Relaxed structures from a DFT study of the reaction O-H* + (O)2Si(OEt)2* → (O)3Si(OEt)* + EtOH (later ligand exchange; following O-H* + Si(OEt)4 → O-Si(OEt)3* + EtOH and then O-H* + O-Si(OEt)3* → (O)2Si(OEt)2* + EtOH; the grafted Si is bonded to two O of the surface) on hydroxylated α-Al2O3(0001), with 15.3 bridging OH per nm²

They can include metastable forms, forms that only their symmetry keeps from distorting, and reference structures, such as a clean host or a free molecule. Many lattices were held, and may come from another functional. Learned potentials proposed many of the starting structures, and made any amorphous part.

A slab (49 Al, 6 C, 35 H, 87 O and 1 Si atoms), relaxed in r2SCAN+rVV10 with the first 35 atoms held:
178
Lattice="12.5758 0 0 -6.2879 10.891 0 0 0 25" pbc="T T F"
Al 0.001 0 6
Al 8.085 1.556 6
Al 3.594 3.112 6
Al -0.897 4.668 6
Al 7.187 6.224 6
Al 2.696 7.78 6
Al -1.796 9.335 6
O 11.002 0.59 6.137
O 1.299 1.069 6.137
O 3.871 1.453 6.137
O 6.511 2.146 6.137
O 9.383 2.625 6.137
O -0.621 3.009 6.137
O 2.019 3.702 6.137
O 4.892 4.181 6.137
O 7.464 4.565 6.137
O -2.472 5.258 6.137
O 0.401 5.737 6.137
O 2.972 6.121 6.137
O 5.612 6.814 6.137
O -4.091 7.293 6.137
O -1.519 7.677 6.137
O 1.121 8.369 6.137
O 3.994 8.848 6.137
O 6.565 9.233 6.137
O -3.37 9.925 6.137
O -0.498 10.404 6.137
O 2.074 10.789 6.137
Al 5.391 1.038 7.002
Al 0.899 2.594 7.002
Al 8.984 4.149 7.002
Al 4.492 5.705 7.002
Al 0.001 7.261 7.002
Al -4.491 8.817 7.002
Al 3.594 10.373 7.002
Al 2.696 0.519 7.278
Al 10.78 2.075 7.279
Al 6.289 3.631 7.278
Al 1.797 5.188 7.279
Al -2.694 6.742 7.278
Al 5.39 8.299 7.279
Al 0.899 9.855 7.278
O 4.277 0.066 8.277
O 6.789 0.559 8.277
O 9.6 0.932 8.278
O -0.214 1.623 8.279
O 2.297 2.115 8.275
O 5.109 2.487 8.276
O 7.87 3.178 8.279
O 10.381 3.671 8.274
O 0.617 4.046 8.279
O 3.376 4.736 8.282
O 5.888 5.226 8.273
O 8.7 5.599 8.276
O -1.111 6.288 8.279
O 1.398 6.783 8.276
O 4.204 7.152 8.282
O 6.97 7.847 8.276
O -3.094 8.339 8.273
O -0.281 8.711 8.276
O 2.478 9.404 8.276
O 4.992 9.896 8.275
O -4.774 10.268 8.276
Al 3.597 3.109 9.147
Al -0.897 4.665 9.147
Al 7.185 6.222 9.145
Al 2.691 7.783 9.147
Al -1.795 9.333 9.148
Al 0.003 0 9.15
Al 8.087 1.554 9.152
Al 5.392 1.035 9.606
Al 0.898 2.595 9.606
Al 8.981 4.149 9.605
Al 4.484 5.707 9.611
Al 0 7.264 9.607
Al -4.493 8.819 9.603
Al 3.593 10.375 9.607
O -1.53 7.897 10.444
O 3.81 8.742 10.45
O 8.363 0.121 10.462
O 11.189 0.479 10.467
O 1.114 0.967 10.463
O 3.874 1.676 10.458
O 6.699 2.032 10.464
O 9.198 2.521 10.465
O -0.623 3.237 10.453
O 2.208 3.583 10.465
O 4.709 4.074 10.458
O 7.464 4.788 10.458
O -2.285 5.145 10.459
O 0.224 5.645 10.478
O 2.948 6.338 10.478
O 5.802 6.701 10.453
O 8.295 7.186 10.454
O 1.314 8.253 10.466
O 6.568 9.461 10.458
O -3.186 9.814 10.461
O -0.685 10.295 10.459
Al 2.7 0.518 11.379
Al 10.783 2.078 11.383
Al 6.296 3.628 11.38
Al 1.802 5.165 11.401
Al -2.703 6.741 11.368
Al 5.4 8.302 11.382
Al 0.9 9.85 11.387
Al 12.557 0.024 11.72
Al 8.067 1.571 11.723
Al 3.583 3.127 11.71
Al -0.916 4.694 11.712
Al 7.161 6.245 11.712
Al 2.697 7.799 11.708
Al -1.816 9.354 11.715
O 4.25 7.327 12.502
O -0.273 8.879 12.523
O 6.935 0.442 12.597
H 4.84 0.582 12.643
O 9.612 1.103 12.567
O -0.414 1.554 12.62
O 2.463 2.001 12.614
H 0.338 2.173 12.621
O 5.121 2.656 12.562
O 7.665 3.097 12.625
O -2.036 3.562 12.608
H 8.42 3.713 12.644
O 0.624 4.235 12.551
O 3.186 4.654 12.606
O 6.043 5.109 12.603
H 3.932 5.281 12.614
O 8.704 5.766 12.558
O -1.327 6.222 12.611
H -0.62 6.888 12.578
O 6.781 7.771 12.617
O -2.948 8.222 12.59
H 7.545 8.374 12.63
O 2.277 9.315 12.618
O 5.152 9.782 12.609
O -4.763 10.444 12.564
O -2.218 10.875 12.623
H 3.031 9.93 12.658
O 1.627 6.708 12.76
H 7.275 0.127 13.439
H 2.897 1.685 13.412
H -1.624 3.278 13.429
H 6.45 4.825 13.426
H -2.567 7.943 13.427
H 5.562 9.437 13.408
H 9.771 1.37 13.472
H 5.295 2.927 13.464
H 0.753 4.485 13.478
H 8.863 6.049 13.459
H 4.313 7.416 13.458
H -0.053 8.829 13.46
H -4.604 10.718 13.468
Si 1.642 6.726 14.362
H 1.066 2.619 14.898
H 2.976 4.213 14.937
O 0.522 7.795 14.916
O 1.206 5.283 15.026
O 3.118 7.132 14.961
H -1.975 6.919 15.238
H 4.021 9.64 15.204
H -1.938 8.701 15.356
H 2.289 9.659 15.526
C 2.128 4.349 15.616
C 1.406 3.042 15.847
C -1.684 7.766 15.868
C 3.257 9.357 15.932
C -0.199 7.701 16.144
C 3.283 7.863 16.178
H 2.078 2.322 16.324
H 0.538 3.184 16.498
H 2.497 4.769 16.561
H 4.246 7.554 16.598
H 0.053 6.763 16.653
H -2.254 7.724 16.801
H 0.115 8.536 16.785
H 2.507 7.578 16.902
H 3.442 9.898 16.865

A slab (49 Al, 6 C, 35 H, 87 O and 1 Si atoms), relaxed in r2SCAN+rVV10 with the first 35 atoms held:
178
Lattice="12.5758 0 0 -6.2879 10.891 0 0 0 25" pbc="T T F"
Al 0.001 0 6
Al 8.085 1.556 6
Al 3.594 3.112 6
Al -0.897 4.668 6
Al 7.187 6.224 6
Al 2.696 7.78 6
Al -1.796 9.335 6
O 11.002 0.59 6.137
O 1.299 1.069 6.137
O 3.871 1.453 6.137
O 6.511 2.146 6.137
O 9.383 2.625 6.137
O -0.621 3.009 6.137
O 2.019 3.702 6.137
O 4.892 4.181 6.137
O 7.464 4.565 6.137
O -2.472 5.258 6.137
O 0.401 5.737 6.137
O 2.972 6.121 6.137
O 5.612 6.814 6.137
O -4.091 7.293 6.137
O -1.519 7.677 6.137
O 1.121 8.369 6.137
O 3.994 8.848 6.137
O 6.565 9.233 6.137
O -3.37 9.925 6.137
O -0.498 10.404 6.137
O 2.074 10.789 6.137
Al 5.391 1.038 7.002
Al 0.899 2.594 7.002
Al 8.984 4.149 7.002
Al 4.492 5.705 7.002
Al 0.001 7.261 7.002
Al -4.491 8.817 7.002
Al 3.594 10.373 7.002
Al 2.696 0.519 7.278
Al 10.78 2.075 7.278
Al 6.289 3.631 7.278
Al 1.797 5.187 7.279
Al -2.694 6.743 7.279
Al 5.391 8.299 7.28
Al 0.898 9.855 7.277
O 4.277 0.066 8.277
O 6.789 0.56 8.276
O 9.6 0.933 8.277
O -0.214 1.622 8.278
O 2.297 2.115 8.274
O 5.108 2.488 8.276
O 7.87 3.179 8.279
O 10.38 3.671 8.274
O 0.617 4.046 8.277
O 3.377 4.737 8.282
O 5.888 5.227 8.275
O 8.7 5.6 8.277
O -1.111 6.288 8.279
O 1.399 6.783 8.276
O 4.204 7.152 8.284
O 6.969 7.846 8.278
O -3.095 8.339 8.274
O -0.281 8.71 8.276
O 2.478 9.404 8.276
O 4.992 9.895 8.275
O -4.773 10.267 8.277
Al 0.003 -0.001 9.149
Al 3.596 3.109 9.146
Al -0.896 4.665 9.147
Al 7.185 6.222 9.148
Al 2.691 7.784 9.147
Al -1.795 9.333 9.15
Al 8.087 1.555 9.15
Al 5.392 1.035 9.606
Al 0.898 2.593 9.605
Al 8.982 4.151 9.604
Al 4.483 5.707 9.611
Al -0.001 7.264 9.607
Al -4.492 8.82 9.606
Al 3.593 10.375 9.606
O -0.624 3.236 10.448
O -1.53 7.897 10.446
O 3.81 8.741 10.449
O 8.363 0.123 10.458
O 11.19 0.48 10.463
O 1.115 0.965 10.462
O 3.874 1.676 10.458
O 6.699 2.035 10.462
O 9.198 2.522 10.463
O 2.211 3.584 10.457
O 4.71 4.076 10.459
O 7.465 4.79 10.46
O -2.285 5.144 10.462
O 0.224 5.644 10.476
O 2.949 6.339 10.486
O 5.798 6.699 10.462
O 8.296 7.187 10.459
O 1.313 8.254 10.464
O 6.566 9.459 10.459
O -3.185 9.813 10.464
O -0.685 10.295 10.457
Al 2.701 0.517 11.383
Al 10.784 2.077 11.376
Al 6.295 3.629 11.379
Al 1.799 5.161 11.4
Al -2.699 6.741 11.372
Al 5.397 8.302 11.385
Al 0.9 9.853 11.385
Al 12.559 0.024 11.719
Al 8.067 1.573 11.719
Al 3.58 3.127 11.71
Al -0.913 4.691 11.714
Al 7.164 6.245 11.716
Al 2.689 7.799 11.706
Al -1.813 9.355 11.72
O 0.629 4.223 12.535
O 4.239 7.333 12.525
O -0.267 8.881 12.522
O 6.933 0.445 12.587
H 4.836 0.59 12.642
O 9.611 1.106 12.564
O -0.415 1.552 12.618
O 2.452 2.003 12.602
H 0.343 2.165 12.628
O 5.12 2.658 12.562
O 7.666 3.098 12.625
O -2.028 3.558 12.615
H 8.422 3.712 12.645
O 3.183 4.656 12.603
O 6.049 5.108 12.613
H 3.924 5.288 12.596
O 8.707 5.767 12.563
O -1.322 6.223 12.608
H -0.608 6.882 12.565
O 6.776 7.769 12.622
O -2.937 8.221 12.606
H 7.533 8.381 12.641
O 2.286 9.321 12.612
O 5.144 9.785 12.599
H 3.041 9.936 12.64
O -4.763 10.439 12.562
O -2.218 10.878 12.623
O 1.612 6.714 12.764
H 7.264 0.138 13.434
H 2.848 1.718 13.43
H -1.583 3.237 13.406
H 6.479 4.804 13.419
H -2.531 7.935 13.429
H 5.508 9.481 13.434
H 9.769 1.384 13.467
H 5.288 2.927 13.465
H 0.774 4.434 13.47
H 8.873 6.05 13.463
H 4.289 7.53 13.464
H -0.023 8.844 13.456
H -4.595 10.696 13.469
Si 1.641 6.752 14.367
H 3.93 5.104 14.831
O 1.042 5.328 14.935
H 5.778 6.795 14.861
O 0.695 7.978 14.922
O 3.102 6.994 15.075
H -1.554 4.764 15.271
H 1.827 10.382 15.283
H 0.051 10.518 15.371
C 3.927 5.921 15.561
H -1.321 6.463 15.672
C 5.324 6.447 15.795
C 0.946 10.165 15.894
C -1.133 5.444 16.016
C 0.354 5.205 16.178
H 5.957 5.652 16.204
C 0.861 8.678 16.155
H 0.548 4.191 16.545
H 3.493 5.54 16.494
H 5.311 7.275 16.51
H 1.767 8.329 16.663
H -0.003 8.446 16.792
H 1.031 10.716 16.834
H 0.779 5.903 16.913
H -1.646 5.286 16.97

A slab (49 Al, 6 C, 35 H, 87 O and 1 Si atoms), relaxed in r2SCAN+rVV10 with the first 35 atoms held:
178
Lattice="12.5758 0 0 -6.2879 10.891 0 0 0 25" pbc="T T F"
Al 0.001 0 6
Al 8.085 1.556 6
Al 3.594 3.112 6
Al -0.897 4.668 6
Al 7.187 6.224 6
Al 2.696 7.78 6
Al -1.796 9.335 6
O 11.002 0.59 6.137
O 1.299 1.069 6.137
O 3.871 1.453 6.137
O 6.511 2.146 6.137
O 9.383 2.625 6.137
O -0.621 3.009 6.137
O 2.019 3.702 6.137
O 4.892 4.181 6.137
O 7.464 4.565 6.137
O -2.472 5.258 6.137
O 0.401 5.737 6.137
O 2.972 6.121 6.137
O 5.612 6.814 6.137
O -4.091 7.293 6.137
O -1.519 7.677 6.137
O 1.121 8.369 6.137
O 3.994 8.848 6.137
O 6.565 9.233 6.137
O -3.37 9.925 6.137
O -0.498 10.404 6.137
O 2.074 10.789 6.137
Al 5.391 1.038 7.002
Al 0.899 2.594 7.002
Al 8.984 4.149 7.002
Al 4.492 5.705 7.002
Al 0.001 7.261 7.002
Al -4.491 8.817 7.002
Al 3.594 10.373 7.002
Al 2.696 0.519 7.278
Al 10.78 2.075 7.278
Al 6.289 3.631 7.278
Al 1.797 5.187 7.279
Al -2.694 6.742 7.278
Al 5.391 8.299 7.279
Al 0.898 9.855 7.277
O 4.277 0.066 8.278
O 6.789 0.559 8.277
O 9.599 0.933 8.278
O -0.214 1.623 8.278
O 2.297 2.115 8.274
O 5.108 2.487 8.276
O 7.87 3.178 8.279
O 10.381 3.671 8.274
O 0.617 4.046 8.278
O 3.377 4.736 8.282
O 5.889 5.226 8.274
O 8.7 5.6 8.277
O -1.111 6.288 8.279
O 1.399 6.783 8.275
O 4.205 7.152 8.283
O 6.969 7.846 8.278
O -3.095 8.339 8.273
O -0.281 8.711 8.277
O 2.478 9.404 8.275
O 4.992 9.896 8.275
O -4.773 10.268 8.277
Al 0.003 0 9.15
Al 3.596 3.109 9.147
Al -0.896 4.665 9.148
Al 7.185 6.222 9.147
Al 2.692 7.784 9.144
Al -1.796 9.332 9.15
Al 8.087 1.555 9.152
Al 5.391 1.035 9.607
Al 0.899 2.594 9.606
Al 8.982 4.15 9.604
Al 4.484 5.706 9.611
Al 0 7.264 9.607
Al -4.492 8.82 9.605
Al 3.594 10.376 9.606
O -1.53 7.897 10.445
O 3.812 8.742 10.447
O 8.364 0.121 10.461
O 11.189 0.48 10.464
O 1.114 0.965 10.462
O 3.874 1.676 10.458
O 6.699 2.032 10.464
O 9.198 2.522 10.464
O -0.623 3.237 10.45
O 2.21 3.585 10.459
O 4.71 4.075 10.459
O 7.465 4.789 10.459
O -2.284 5.143 10.461
O 0.225 5.646 10.477
O 2.95 6.339 10.482
O 5.799 6.699 10.46
O 8.296 7.187 10.458
O 1.315 8.255 10.463
O 6.566 9.46 10.458
O -3.185 9.813 10.463
O -0.684 10.295 10.46
Al 2.7 0.517 11.383
Al 10.785 2.078 11.377
Al 6.295 3.628 11.379
Al 1.8 5.163 11.405
Al -2.699 6.741 11.37
Al 5.4 8.303 11.383
Al 0.9 9.852 11.386
Al 12.558 0.024 11.72
Al 8.068 1.573 11.722
Al 3.58 3.126 11.711
Al -0.912 4.692 11.714
Al 7.165 6.244 11.714
Al 2.694 7.797 11.699
Al -1.815 9.355 11.72
O 0.628 4.231 12.544
O 4.243 7.332 12.518
O -0.27 8.88 12.521
O 6.94 0.442 12.597
H 4.832 0.589 12.646
O 9.613 1.106 12.565
O -0.415 1.552 12.619
O 2.452 2.003 12.602
H 0.343 2.166 12.632
O 5.12 2.656 12.562
O 7.667 3.098 12.626
O -2.028 3.559 12.615
H 8.421 3.713 12.645
O 3.185 4.656 12.604
O 6.05 5.107 12.611
H 3.927 5.288 12.596
O 8.708 5.765 12.561
O -1.323 6.224 12.607
H -0.606 6.879 12.558
O 6.778 7.769 12.62
O -2.941 8.221 12.603
H 7.537 8.379 12.639
O 2.29 9.316 12.615
O 5.144 9.784 12.601
H 3.045 9.933 12.637
O -4.764 10.439 12.562
O -2.22 10.877 12.621
O 1.621 6.717 12.759
H 7.287 0.13 13.437
H 2.847 1.716 13.43
H -1.586 3.242 13.409
H 6.476 4.804 13.418
H -2.542 7.936 13.43
H 5.514 9.476 13.433
H 9.772 1.382 13.468
H 5.288 2.922 13.466
H 0.76 4.468 13.475
H 8.876 6.043 13.462
H 4.288 7.524 13.459
H -0.03 8.803 13.453
H -4.594 10.692 13.469
Si 1.65 6.796 14.363
H 3.924 5.104 14.828
H 5.797 6.771 14.803
O 0.984 5.41 14.933
O 0.744 8.045 14.941
O 3.127 7.009 15.05
H -1.594 4.856 15.295
H 2.228 9.459 15.262
C 3.945 5.934 15.542
H 0.55 9.992 15.492
C 5.353 6.443 15.748
H -1.353 6.547 15.742
C 1.254 9.169 15.67
C -1.164 5.517 16.053
C 0.323 5.276 16.191
H 5.98 5.644 16.158
H 0.524 4.258 16.543
H 3.518 5.579 16.49
H 5.365 7.279 16.453
H 0.76 5.972 16.919
H -1.667 5.335 17.008
C 1.345 8.872 17.15
H 2.075 8.081 17.336
H 0.373 8.558 17.541
H 1.663 9.766 17.694

A slab (49 Al, 6 C, 35 H, 87 O and 1 Si atoms), relaxed in r2SCAN+rVV10 with the first 35 atoms held:
178
Lattice="12.5758 0 0 -6.2879 10.891 0 0 0 25" pbc="T T F"
Al 0.001 0 6
Al 8.085 1.556 6
Al 3.594 3.112 6
Al -0.897 4.668 6
Al 7.187 6.224 6
Al 2.696 7.78 6
Al -1.796 9.335 6
O 11.002 0.59 6.137
O 1.299 1.069 6.137
O 3.871 1.453 6.137
O 6.511 2.146 6.137
O 9.383 2.625 6.137
O -0.621 3.009 6.137
O 2.019 3.702 6.137
O 4.892 4.181 6.137
O 7.464 4.565 6.137
O -2.472 5.258 6.137
O 0.401 5.737 6.137
O 2.972 6.121 6.137
O 5.612 6.814 6.137
O -4.091 7.293 6.137
O -1.519 7.677 6.137
O 1.121 8.369 6.137
O 3.994 8.848 6.137
O 6.565 9.233 6.137
O -3.37 9.925 6.137
O -0.498 10.404 6.137
O 2.074 10.788 6.137
Al 5.39 1.038 7.002
Al 0.899 2.594 7.002
Al 8.984 4.149 7.002
Al 4.492 5.705 7.002
Al 0.001 7.261 7.002
Al -4.49 8.817 7.002
Al 3.594 10.373 7.002
Al 2.696 0.519 7.278
Al 10.78 2.075 7.279
Al 6.289 3.631 7.278
Al 1.798 5.188 7.279
Al -2.694 6.742 7.278
Al 5.39 8.299 7.28
Al 0.899 9.855 7.277
O 4.276 0.066 8.278
O 6.789 0.559 8.277
O 9.6 0.933 8.278
O -0.214 1.623 8.278
O 2.298 2.115 8.276
O 5.108 2.487 8.277
O 7.87 3.178 8.279
O 10.381 3.671 8.274
O 0.618 4.046 8.279
O 3.376 4.736 8.282
O 5.888 5.226 8.274
O 8.7 5.6 8.276
O -1.111 6.288 8.278
O 1.399 6.783 8.276
O 4.204 7.152 8.283
O 6.97 7.847 8.277
O -3.094 8.339 8.274
O -0.281 8.711 8.277
O 2.478 9.404 8.277
O 4.992 9.895 8.276
O -4.773 10.268 8.277
Al 3.597 3.11 9.148
Al -0.896 4.665 9.146
Al 7.184 6.222 9.147
Al 2.692 7.783 9.149
Al -1.795 9.333 9.148
Al 0.002 0 9.15
Al 8.088 1.555 9.152
Al 5.392 1.035 9.606
Al 0.898 2.595 9.606
Al 8.98 4.149 9.604
Al 4.484 5.707 9.612
Al 0.001 7.264 9.606
Al -4.494 8.82 9.605
Al 3.594 10.374 9.607
O -1.53 7.897 10.446
O 8.364 0.122 10.462
O 11.189 0.481 10.464
O 1.115 0.967 10.463
O 3.874 1.675 10.46
O 6.699 2.032 10.464
O 9.198 2.522 10.465
O -0.624 3.236 10.451
O 2.208 3.582 10.465
O 4.71 4.074 10.459
O 7.465 4.789 10.459
O -2.285 5.145 10.459
O 0.224 5.645 10.476
O 2.948 6.337 10.48
O 5.802 6.701 10.456
O 8.296 7.188 10.456
O 1.314 8.253 10.465
O 3.809 8.741 10.451
O 6.567 9.461 10.458
O -3.185 9.813 10.464
O -0.685 10.295 10.458
Al 2.7 0.517 11.381
Al 10.782 2.078 11.382
Al 6.296 3.629 11.381
Al 1.801 5.164 11.404
Al -2.703 6.741 11.366
Al 5.399 8.302 11.388
Al 0.901 9.851 11.384
Al 12.557 0.024 11.719
Al 8.065 1.572 11.724
Al 3.583 3.126 11.712
Al -0.916 4.691 11.708
Al 7.162 6.246 11.714
Al 2.695 7.796 11.711
Al -1.814 9.355 11.716
O 0.621 4.23 12.547
H -0.61 6.892 12.54
O 4.246 7.325 12.509
O -0.268 8.878 12.517
O 6.934 0.441 12.595
H 4.839 0.583 12.646
O 9.61 1.108 12.571
O -0.414 1.553 12.62
O 2.461 2 12.615
H 0.338 2.173 12.62
O 5.122 2.656 12.564
O 7.666 3.098 12.626
O -2.034 3.565 12.61
H 8.421 3.712 12.644
O 3.184 4.651 12.609
O 6.046 5.109 12.605
H 3.927 5.281 12.622
O 8.707 5.768 12.558
O -1.317 6.227 12.607
O 6.777 7.771 12.621
O -2.944 8.222 12.597
H 7.534 8.383 12.637
O 2.277 9.315 12.62
O 5.14 9.787 12.594
H 3.034 9.928 12.649
O -4.764 10.442 12.565
O -2.217 10.874 12.626
O 1.622 6.702 12.755
H 7.268 0.127 13.44
H 2.889 1.689 13.418
H -1.613 3.278 13.426
H 6.454 4.82 13.426
H -2.559 7.934 13.429
H -0.016 8.83 13.448
H 5.492 9.474 13.431
H 9.762 1.399 13.47
H 5.295 2.927 13.466
H 0.74 4.493 13.472
H 8.864 6.047 13.461
H 4.31 7.414 13.464
H -4.607 10.712 13.47
Si 1.595 6.739 14.361
H 0.928 2.632 14.933
H 2.876 4.184 14.925
O 0.5 7.831 14.924
O 1.131 5.295 15.004
H -1.301 6.821 15.047
O 3.055 7.152 14.976
H -1.706 9.326 15.007
H 3.832 9.688 15.109
H 5.194 8.628 15.54
C 2.036 4.353 15.608
C -0.697 7.514 15.646
C 1.286 3.068 15.87
C -1.441 8.8 15.93
C 4.235 9.031 15.885
C 3.265 7.906 16.169
H 1.946 2.342 16.357
H 0.428 3.244 16.524
H 2.419 4.783 16.541
H 2.311 8.306 16.532
H -2.363 8.587 16.479
H -0.828 9.472 16.536
H -0.432 7 16.577
H 4.419 9.619 16.788
H 3.667 7.231 16.935

A slab (49 Al, 4 C, 29 H, 86 O and 1 Si atoms), relaxed in r2SCAN+rVV10 with the first 35 atoms held:
169
Lattice="12.5758 0 0 -6.2879 10.891 0 0 0 25" pbc="T T F"
Al 0.001 0 6
Al 8.085 1.556 6
Al 3.594 3.112 6
Al -0.897 4.668 6
Al 7.187 6.224 6
Al 2.696 7.78 6
Al -1.796 9.335 6
O 11.002 0.59 6.137
O 1.299 1.069 6.137
O 3.871 1.453 6.137
O 6.511 2.146 6.137
O 9.383 2.625 6.137
O -0.621 3.009 6.137
O 2.019 3.702 6.137
O 4.892 4.181 6.137
O 7.464 4.565 6.137
O -2.472 5.258 6.137
O 0.401 5.737 6.137
O 2.972 6.121 6.137
O 5.612 6.814 6.137
O -4.091 7.293 6.137
O -1.519 7.677 6.137
O 1.121 8.369 6.137
O 3.994 8.848 6.137
O 6.565 9.233 6.137
O -3.37 9.925 6.137
O -0.498 10.404 6.137
O 2.074 10.788 6.137
Al 5.39 1.038 7.002
Al 0.899 2.594 7.002
Al 8.984 4.149 7.002
Al 4.492 5.705 7.002
Al 0.001 7.261 7.002
Al -4.49 8.817 7.002
Al 3.594 10.373 7.002
Al 2.697 0.519 7.279
Al 10.778 2.073 7.277
Al 6.289 3.631 7.279
Al 1.8 5.187 7.278
Al -2.696 6.742 7.277
Al 5.391 8.298 7.278
Al 0.9 9.856 7.278
O 4.279 0.069 8.283
O 6.788 0.559 8.277
O 9.598 0.93 8.275
O -0.213 1.621 8.274
O 2.298 2.118 8.282
O 5.108 2.489 8.281
O 7.868 3.177 8.276
O 10.377 3.67 8.268
O 0.619 4.046 8.28
O 3.376 4.732 8.284
O 5.887 5.223 8.276
O 8.699 5.599 8.274
O -1.114 6.29 8.276
O 1.399 6.783 8.281
O 4.203 7.15 8.279
O 6.975 7.848 8.272
O -3.088 8.341 8.275
O -0.278 8.711 8.282
O 2.474 9.4 8.28
O 4.991 9.893 8.273
O -4.769 10.27 8.274
Al -0.906 4.662 9.137
Al -6.284 10.889 9.145
Al 8.085 1.555 9.152
Al 3.602 3.108 9.158
Al 7.187 6.224 9.15
Al 2.697 7.782 9.154
Al -1.792 9.338 9.153
Al 5.395 1.038 9.615
Al 0.893 2.588 9.604
Al 8.972 4.149 9.606
Al 4.494 5.704 9.607
Al -0.006 7.27 9.602
Al -4.483 8.818 9.603
Al 3.59 10.373 9.606
O -0.637 3.233 10.432
O 5.808 6.715 10.433
O 3.805 8.737 10.445
O 6.575 9.468 10.445
O 8.361 0.118 10.459
O 11.191 0.477 10.457
O 1.117 0.968 10.462
O 3.876 1.679 10.473
O 6.694 2.036 10.468
O 9.196 2.517 10.453
O 2.214 3.586 10.475
O 4.686 4.082 10.485
O 7.461 4.788 10.456
O -2.291 5.148 10.454
O 0.206 5.645 10.457
O 2.958 6.322 10.477
O 8.305 7.187 10.454
O -1.519 7.902 10.46
O 1.309 8.229 10.495
O -3.177 9.814 10.464
O -0.673 10.293 10.468
Al 1.762 5.162 11.309
Al 2.704 0.514 11.388
Al 10.777 2.071 11.373
Al 6.291 3.64 11.412
Al -2.7 6.746 11.382
Al 5.415 8.315 11.352
Al 0.916 9.844 11.393
Al -0.015 0.028 11.716
Al 8.061 1.581 11.719
Al 3.583 3.126 11.746
Al -0.946 4.687 11.701
Al 7.172 6.234 11.719
Al 2.699 7.778 11.735
Al -1.805 9.354 11.721
O 0.598 4.214 12.488
O 8.713 5.761 12.546
O 4.293 7.339 12.49
O 6.947 0.428 12.605
O 9.606 1.1 12.556
O -0.42 1.552 12.612
O 2.447 1.989 12.607
H 0.338 2.163 12.614
O 5.118 2.666 12.595
O 7.654 3.095 12.612
O -2.048 3.552 12.6
O 6.048 5.119 12.6
H 5.157 5.5 12.574
O -1.324 6.211 12.612
H -0.593 6.852 12.647
O 6.788 7.779 12.595
O -2.94 8.226 12.601
H 7.552 8.382 12.62
O -0.262 8.851 12.572
O 2.288 9.304 12.623
O 5.146 9.787 12.585
H 3.046 9.915 12.65
O -4.763 10.436 12.557
O -2.209 10.87 12.629
H 4.827 0.603 12.666
H 8.383 3.735 12.676
O 3.183 4.601 12.743
O 1.756 6.597 12.802
H 7.341 0.164 13.441
H 2.826 1.715 13.447
H 5.349 3.041 13.448
H -1.644 3.258 13.421
H 4.408 7.488 13.433
H -2.567 7.934 13.437
H 5.51 9.476 13.418
H 9.772 1.362 13.462
H 0.703 4.276 13.45
H 8.835 5.968 13.473
H -0.106 9.135 13.474
H -4.596 10.679 13.468
Si 2.583 5.63 13.82
O 3.633 6.404 14.817
O 1.591 4.806 14.86
H 6.268 6.831 14.855
H 4.912 4.773 15.017
H -0.727 6.157 15.071
H 0.578 7.34 15.217
C 4.611 5.669 15.575
C 0.07 6.515 15.728
C 5.814 6.55 15.81
C 1.048 5.402 16.044
H 6.559 6.014 16.406
H 5.526 7.455 16.352
H 4.155 5.349 16.521
H 0.554 4.593 16.592
H 1.87 5.778 16.665
H -0.37 6.899 16.653
